r2SCAN gives the (001) surface of orthorhombic BaSe3 [No. 63] (film thickness 11.7 Å) a surface formation energy of 0.23 J/m^2.